Computed values

compound & symmetry & system & functional & remark & result \\
\hline
BaGa3 & P63/mmc, hexagonal & - & PBEsol & - & mean atomic volume 25 Å^3/atom \\
Ru2CoAl3 & P4/mmm, tetragonal & - & HSE06 & - & calculated bandgap energy 0.0 eV \\
CaMgAl4 & F-43m, cubic & yttrium atom occupying a calcium lattice site, 1/8 substitution & SCAN & doubtful & DOS within ~0.4 eV of E_F 0.524 states/eV per atom \\
Hf2NbAg & P4/mmm, tetragonal & - & PBEsol & - & ΔE_f 0.0 eV atom⁻¹ \\